Simulation summary

| compound | system | theory | remark | result |
|---|---|---|---|---|
| amorphous InGaZnO4 | O atom (bonded to 1 In, 1 Ga and 2 Zn; 3.08 Å from the defect) at an O vacancy holding one H (charge +1; as H on metal; the missing O was bonded to 1 Ga and 2 Zn; nearest metals Ga at 1.7 Å, Zn at 2.2 Å, Zn at 2.3 Å, Ga at 3.2 Å and Ga at 3.4 Å) | r²SCAN | such values missed their lab check; a learned potential made the glass | ¹⁷O quadrupole coupling C_Q (eQV_zz/h) 3.80 MHz; electric-field-gradient (EFG) asymmetry η 0.48 |
| amorphous phase of In-Ga-Zn-O with 2:1:1 cation stoichiometry | O atom (bonded to 4 In at 2.07 to 2.33 Å), quenched structure 6, no defects | LAK on r²SCAN geometries | such values missed their lab check; a learned potential made the glass; the sign means little, as η is near 1 | ¹⁷O quadrupole coupling C_Q (eQV_zz/h) -2.44 MHz |